DFT results

ωB97M(2)//PBE0-D3(BJ) gives the gas-phase reaction B(OSiMe3)3 → B(OSiMe3)2 + OSiMe3 (remark: not checked against measurements) a bond dissociation enthalpy at 298 K of 630.0 kJ/mol.

LAK gives LiSrGe2 (Pnma) (r2SCAN cell and atomic positions, with c > a > b) a mean Fermi velocity of 6.52 ×10⁵ m/s.

ωB97M-V/SMD//B3LYP-D4 gives H3PO4-mediated Si–N bond cleavage in the SiF3-NHSiH3 cluster model of SiN_x in water (explicit solvation by 3 further H2O, 1 mol dm⁻³ etchant, associative mechanism as an alternative to the lowest route found) (remark: this method missed its lab check; rough, as a constrained structure stands in for a saddle; ωB97M-V's Si-N barriers are far below those from measured etch rates) a Gibbs energy barrier at 25 °C (largest rise from the reactants or any minimum reached first) of 48.8 kJ/mol.

CCSD(T)//ωB97X-D3(BJ) predicts that the gas-phase dissociative electron attachment e⁻ + GeClI3 → GeClI2⁻ + I (remark: not checked against measurements) has a thermochemical threshold energy at 0 K of -1.45 eV.

r2SCAN on r2SCAN+rVV10 geometries gives the reaction Si-F + H2O → Si-OH + HF of one molecule with one Si-F bond in amorphous Si36F8O68 representing fluorosilicate glass (SiOF) with 7 at.% F (for one representative 1.58 Å bond, attacked Si with Si–F 1.58 Å and Si–O 1.60, 1.61 and 1.61 Å, leaving F bonded to 1 Si) (remark: the same calculation in r2SCAN+rVV10 missed its lab check on reaction energies; the glass is a bond-switching model) a reaction energy (from the free gas and the empty glass, with the by-product removed to the gas, negative if favourable) of 0.34 eV.

r2SCAN (VASP) predicts that Si on C's site at the double Shockley stacking fault (6,2) on (0001) in SiC (P63mc) (4H polytype, Zhdanov numbers counted towards the Si face, charge 0, relative to its cubic site in the bulk) (remark: not checked against measurements) has a site energy (0.9 Å from the fault's middle towards the cation face, in cubic stacking) of 0.029 eV, a site energy (1.6 Å from the fault's middle towards the anion face, in cubic stacking) of 0.029 eV, a site energy (3.5 Å from the fault's middle towards the cation face, in cubic stacking) of 0.032 eV, a site energy (4.1 Å from the fault's middle towards the anion face, in cubic stacking) of 0.021 eV and a site energy (13.5 Å from the fault's middle towards the cation face, in hexagonal stacking) of 0.040 eV.

PBEsol (partly with r2SCAN force constants) + T-matrix and Boltzmann transport predicts that F on As's site in cubic BAs (F-43m) (charge -1, 1 unpaired electron, F relaxed off the site, no free-carrier scattering, 1e20 defects/cm³, 300 K, relaxation-time approximation) (remark: the same calculation in r2SCAN missed its lab check on dopants that give free carriers; leaves out scattering by the defect's spin or reorientation) has a phonon frequency (below which 50% of the heat is carried) of 1.7 THz and a phonon mean free path (below which 50% of the heat is carried) of 730 nm.

r2SCAN+rVV10 gives Sn_6 on clean MgO(100) (unreacted with the surface) (remark: this method missed its lab check; the flat form isn't level) an energy of the heaped or upright form less the flat-lying form of -0.86 eV.

PBE0-D3(BJ)//ωB97X-D3(BJ) gives gaseous RhH(PF3)4 (name: hydridotetrakis(trifluorophosphine)rhodium) (remark: not checked against measurements) a vertical ionization energy of 9.38 eV, an adiabatic ionization energy of 8.20 eV, an adiabatic electron affinity of 1.08 eV and an anion vertical detachment energy of 2.61 eV.

LDA on r2SCAN+rVV10 geometries gives bulk body-centred tetragonal (P42/mnm) AlN (remark: not checked against measurements) an energy relative to the bulk wurtzite (P63mc) phase of 81.2 meV per cation.

scalar-relativistic r2SCAN gives an isolated pair of neutral Cl and Au atoms (lowest electronic state found, head-on collision, by centre-of-mass energy) (remark: not checked against measurements) a distance of closest approach (at 1 eV) of 1.725 Å, a distance of closest approach (at 3 eV) of 1.660 Å, a distance of closest approach (at 10 eV) of 1.517 Å, a distance of closest approach (at 30 eV) of 1.322 Å, a distance of closest approach (at 100 eV) of 1.069 Å and a distance of closest approach (at 300 eV) of 0.842 Å.

r2SCAN+rVV10 predicts that adsorbed MoF6 on the clean (001) surface of C54-TiSi2 (molecular adsorption, coverage 0.64 nm⁻²) (remark: partly dissociated, with a bond stretched by over 18%; the thin slab distorts; the surface is metastable, as it has a lower form; at best metastable, as a reacted form is lower in r2SCAN+rVV10; a bond of the surface opens) has a shortest bond from adsorbate Mo to surface Si of 2.48 Å, a shortest bond from adsorbate F to surface Ti of 1.93 Å, a shortest bond from adsorbate F to surface Si of 1.72 Å and a largest change in Mo-F bond length on adsorption of 0.425 Å.

rev-vdW-DF2//r2SCAN+rVV10 predicts that MoCl5 adsorbed on amorphous SiO2 with a surface F density of 4.1 nm⁻² (1.45 nm² of surface per supercell) (remark: not checked against measurements; one patch of a glass that a learned potential made; the slab has a lower form) has a molecular adsorption energy (negative if bound) of -0.52 eV.

scalar-relativistic r2SCAN predicts that a two-atom system of uncharged S and Ni in free space (best candidate found for the electronic ground state) has a highest occupied orbital energy (1.1 Å apart) of -5.43 eV, a highest occupied orbital energy (1.2 Å apart) of -5.67 eV, a highest occupied orbital energy (1.3 Å apart) of -5.81 eV, a highest occupied orbital energy (1.4 Å apart) of -5.88 eV, a highest occupied orbital energy (1.5 Å apart) of -5.91 eV and a highest occupied orbital energy (1.6 Å apart) of -5.92 eV.

HSE gives fluorite-type NiSi2 (remark: not checked against measurements) a Fermi surface area summed over both spins of 22.0 Å⁻², a mean Fermi velocity of 9.29 ×10⁵ m/s and a density of states at the Fermi level of 0.231 states/(eV atom).

r2SCAN+rVV10 gives imidazole adsorbed on Si(100)-(2×1), with one H on each dimer atom (molecular adsorption, coverage 0.85 nm⁻²) (remark: not checked against measurements) an adsorption energy (negative if bound) of -0.30 eV.

RPBE//rev-vdW-DF2 gives the H2O + Cl → HCl + OH reaction with all species adsorbed on Ni(111) (remark: not checked against measurements) a reaction energy (each species adsorbed separately) of 1.24 eV.

optB88-vdW//rev-vdW-DF2 predicts that cleavage of hydrogen from surface-bound CH3OH, with CH2OH and H both staying adsorbed, on RuAl(100) terminated by aluminum (remark: the same calculation in rev-vdW-DF2 missed its lab check) has an activation barrier from the adsorbed reactant of 1.50 eV and an energy of the transition state relative to the gas-phase reactant of 0.71 eV.

ωB97M-V//PBE0-D3(BJ) gives the gas-phase reaction ZnCl(SMe) → ZnCl + SMe (remark: not checked against measurements) a bond dissociation enthalpy at 298 K of 317.5 kJ/mol, a Gibbs energy of reaction at 298 K and 1 bar of 274 kJ/mol, a Gibbs energy of reaction at 500 K and 1 bar of 243 kJ/mol and a Gibbs energy of reaction at 700 K and 1 bar of 213 kJ/mol.

r2SCAN with spin–orbit coupling gives Ca2Os3B5 (C2) (r2SCAN-optimized geometry with lattice parameters b < c < a) a product ρλ of resistivity and mean free path (constant mean free path, from the conductivity's mean over directions) of 26.3 ×10⁻¹⁶ Ω m².

LC-ωPBE-D3(BJ)/SMD//B3LYP-D4 with no outer waters and a literature proton hydration energy predicts that the protolytic equilibrium [MoO2(O2)(H2O)2] ⇌ H⁺ + [MoO2(O2)(OH)]⁻ + H2O in aqueous medium (ligand, in any protonation state: peroxide) (remark: the same calculation in ωB97M-V/SMD missed its lab check; the method's mean absolute error on like measurements is 4.1 log units) has a pKa at 25 °C of -4.1.

r2SCAN+rVV10 predicts that a C atom (bonded to 2 H and 2 C) of intact adsorbed EtCOOH on bare (110) face of NiAl (adsorbed at an areal density of 1.08/nm²) has a shortest bond length C-H of 1.09 Å, a longest bond length C-H of 1.10 Å, a shortest bond length C-C of 1.49 Å, a longest bond length C-C of 1.52 Å and a height above the adsorbate-free surface's top heavy atom of 4.5 Å.

LAK + Boltzmann transport with a constant relaxation time gives Li (Im-3m) (r2SCAN structure) (remark: the same calculation in r2SCAN missed its lab check on Hall coefficients for a constant mean free path) an ordinary weak-field Hall coefficient at 295 K (negative if electron-like) of -1.26 ×10⁻¹⁰ m³/C.

ωB97M-V/SMD//B3LYP-D4 with 12 explicit outer waters predicts that the ionization equilibrium [Cu(CH2N5)(H2O)5]⁺ ⇌ H⁺ + [Cu(CH2N5)(OH)(H2O)3] + H2O in aqueous media (ligand, in any protonation state: 5-aminotetrazolate) (remark: this method missed its lab check; the method's mean absolute error on like measurements is 1.6 log units; a structure keeps a stray imaginary mode) has a pKa at 25 °C of 8.8 and a standard Gibbs energy of reaction at 25 °C of 50.2 kJ/mol.